amorphous form of In2O3, metal atom (of those within 4 Å) whose 1s level changes most at interstitial H (charge +1) by HSE06 ΔSCF on r2SCAN geometries (remark: not checked against measurements; a learned potential made the glass; some sites aren't minima in HSE06; some sites include a lasting rearrangement of the glass) => 1σ spread of the In 3d core-level binding-energy shift over 16 sites where that atom is In 0.28 eV
amorphous In-Ga-Zn oxide (In:Ga:Zn = 4:1:1), nearest metal to an H on metal at an O vacancy holding one H (charge +1) by LAK ΔSCF on r2SCAN geometries (remark: not checked against measurements; a learned potential made the glass; some sites include a lasting rearrangement of the glass) => 1σ spread of the In 3d core-level binding-energy shift over 8 sites where that atom is In 0.20 eV
amorphous mixed oxide of indium, gallium and zinc in the atomic proportions 1:4:1, metal with a share of the trapped electrons at interstitial H (charge -1; with two electrons trapped on metals) by HSE06 ΔSCF on r2SCAN geometries (remark: not checked against measurements; a learned potential made the glass; some sites may ionize in a larger cell; most sites include a lasting rearrangement of the glass; most sites are probably less stable than at charge +1) => 1σ spread of the In 3d core-level binding-energy shift over 9 sites where that atom is In 0.32 eV
amorphous phase of InGaZnO4 (3 K/ps quench), nearest metal to an H on metal at interstitial H (charge -1) by r2SCAN ΔSCF (remark: not checked against measurements; a learned potential made the glass; most sites include a lasting rearrangement of the glass; most sites probably have a lower form) => 1σ spread of the In 3d core-level binding-energy shift over 7 sites where that atom is In 0.32 eV, 1σ spread of the Zn 2p core-level binding-energy shift over 15 sites where that atom is Zn 0.21 eV
amorphous mixed oxide of indium, gallium and zinc in the atomic proportions 3:2:1, nearest metal to an H on metal at an O vacancy holding one H (charge -1; with two electrons trapped on metals) by HSE06 ΔSCF on r2SCAN geometries (remark: not checked against measurements; a learned potential made the glass; most sites may ionize in a larger cell; some sites include a lasting rearrangement of the glass; most sites are probably less stable than at charge +1) => 1σ spread of the In 3d core-level binding-energy shift over 4 sites where that atom is In 0.38 eV
amorphous In-Zn mixed oxide with a molar In-to-Zn ratio of 1:3, metal with a share of the trapped electrons at interstitial H (charge -1; with two electrons trapped on metals) by r2SCAN ΔSCF (remark: not checked against measurements; a learned potential made the glass; most sites may ionize in a larger cell; some sites include a lasting rearrangement of the glass; most sites are probably less stable than at charge +1) => 1σ spread of the In 3d core-level binding-energy shift over 14 sites where that atom is In 0.19 eV, 1σ spread of the Zn 2p core-level binding-energy shift over 9 sites where that atom is Zn 0.27 eV
amorphous mixed oxide of indium, gallium and zinc in the atomic proportions 5:1:6, metal with a share of the trapped electrons at an O vacancy holding one H (charge -1; with two electrons trapped on metals) by r2SCAN ΔSCF (remark: not checked against measurements; a learned potential made the glass; most sites may ionize in a larger cell; some sites aren't minima in HSE06; some sites include a lasting rearrangement of the glass; most sites are probably less stable than at charge +1) => 1σ spread of the In 3d core-level binding-energy shift over 14 sites where that atom is In 0.22 eV
amorphous In-Ga-Zn oxide (In:Ga:Zn = 3:1:1), metal with a share of the trapped electrons at interstitial H (charge -1; with two electrons trapped on metals) by HSE06 ΔSCF on r2SCAN geometries (remark: not checked against measurements; a learned potential made the glass; most sites may ionize in a larger cell; most sites include a lasting rearrangement of the glass; most sites are probably less stable than at charge +1) => 1σ spread of the In 3d core-level binding-energy shift over 17 sites where that atom is In 0.30 eV
amorphous In-Zn oxide (In:Zn = 5:1), nearest metal to an H on metal at interstitial H (charge -1) by LAK ΔSCF on r2SCAN geometries (remark: not checked against measurements; a learned potential made the glass; some sites include a lasting rearrangement of the glass; most sites probably have a lower form) => 1σ spread of the In 3d core-level binding-energy shift over 7 sites where that atom is In 0.39 eV
amorphous mixed oxide of indium, gallium and zinc in the atomic proportions 10:1:1, metal atom (of those within 4 Å) whose 1s level changes most at interstitial H (charge +1) by LAK ΔSCF on r2SCAN geometries (remark: not checked against measurements; a learned potential made the glass; some sites aren't minima in HSE06; some sites include a lasting rearrangement of the glass) => 1σ spread of the In 3d core-level binding-energy shift over 10 sites where that atom is In 0.27 eV
amorphous In-Ga-Zn oxide (In:Ga:Zn = 4:2:3), nearest metal to an H on metal at an O vacancy holding one H (charge +1) by r2SCAN ΔSCF (remark: not checked against measurements; a learned potential made the glass) => 1σ spread of the In 3d core-level binding-energy shift over 7 sites where that atom is In 0.33 eV
amorphous mixed oxide of indium, gallium and zinc in the atomic proportions 5:1:3, metal with a share of the trapped electrons at an O vacancy holding one H (charge -1; with two electrons trapped on metals) by LAK ΔSCF on r2SCAN geometries (remark: not checked against measurements; a learned potential made the glass; most sites may ionize in a larger cell; most sites are probably less stable than at charge +1) => 1σ spread of the In 3d core-level binding-energy shift over 10 sites where that atom is In 0.19 eV